Calculated properties

* alpha-MoSi2 in #139: LAK (remark: not checked against measurements) Sharvin conductance per unit area through the (001) plane 0.103 ×10¹⁵ S/m², Sharvin conductance per unit area through the (100) plane 0.0995 ×10¹⁵ S/m², Sharvin conductance per unit area through the (110) plane 0.104 ×10¹⁵ S/m², Sharvin conductance per unit area through the (101) plane 0.113 ×10¹⁵ S/m², Sharvin conductance per unit area through the (111) plane 0.110 ×10¹⁵ S/m², ⟨G/A⟩ in the ballistic limit, averaged over all plane normals 0.113 ×10¹⁵ S/m²